DFT results

Task: estimate the r²SCAN result for hexagonal LaHf5 (P-62m).
Answer: states at Fermi level with spin-orbit coupling 0.87 per eV per atom and cohesive energy with spin-orbit coupling 5.50 eV/atom

Task: estimate the r²SCAN result for tetragonal Hf4NbRu5 (P4/mmm).
Answer: states at Fermi level with spin-orbit coupling 0.41 per eV per atom and cohesive energy with spin-orbit coupling 6.84 eV/atom